compound; space group; theory; plasma frequency [eV]; rms Fermi velocity [×10⁵ m/s]; resistivity times mean free path [×10⁻¹⁶ Ω m²]; lowest plasma frequency [eV]; highest plasma frequency [eV]; resistivity times mean free path along best axis [×10⁻¹⁶ Ω m²]
Sc2Ti2CSb2; I4/mmm; r²SCAN; 2.22; 2.56; 26.7; 2.16; 2.25; 26.0
DyHg₂ intermetallic; No. 191; r²SCAN; 5.51; 7.35; 12.6; 4.77; 6.76; 8.27
D019 Fe₃Ge; No. 194; r²SCAN; 4.84; 4.50; 11.3; 4.46; 5.51; 8.86
Ni₂IrGa₃ intermetallic; No. 123; r²SCAN; 5.61; 6.66; 10.7; 5.05; 5.88; 10.0
Ba₂Mg₂Zn₃ intermetallic; No. 12; r²SCAN; 3.43; 4.41; 19.6; 2.99; 3.74; 15.6
nickel cobalt selenide (Ni₂CoSe₆); No. 12; r2SCAN+rVV10; 2.67; 4.13; 32.4; 1.79; 3.12; 26.4
Pd₂TaGa intermetallic; No. 123; r²SCAN; 6.09; 6.26; 8.81; 5.62; 6.31; 7.95
BaAg6As2; P4/mmm; r²SCAN; 4.36; 7.92; 22.0; 3.90; 5.17; 16.9
barium calcium rhodium germanide (BaCaRh₂Ge₂); No. 99; r2SCAN+rVV10; 2.97; 4.03; 24.2; 2.78; 3.31; 19.3
yttrium ruthenium palladium boride (YRuPd₂B); No. 123; r²SCAN; 2.29; 4.71; 48.7; 2.19; 2.47; 41.6
Sc6SbAs3S2; C2/m; r²SCAN; 3.89; 6.22; 20.9; 3.76; 4.01; 20.0
YPt₆In intermetallic; No. 123; r²SCAN; 4.40; 4.05; 11.9; 4.13; 4.53; 11.5
LaMg₃Zn₂ intermetallic; No. 12; r²SCAN; 3.92; 4.68; 16.1; 3.09; 4.45; 12.0
niobium chromium germanide (NbCrGe); No. 189; r²SCAN; 1.95; 1.61; 27.6; 1.62; 2.48; 18.3
Mg₁₆MoAl₁₂ intermetallic; No. 160; r²SCAN; 2.52; 3.68; 32.2; 2.47; 2.62; 28.9
ScTaGa intermetallic; No. 129; r²SCAN; 3.69; 5.60; 21.6; 0.98; 4.47; 15.0